DFT results

ZrGe2O6 in No. 162
functional: r2SCAN+rVV10
magnetic moment: 0.00 μB/atom

Co4Au5(100) surface in No. 139
functional: DFT-r2SCAN
surface formation energy: 1.12 J/m2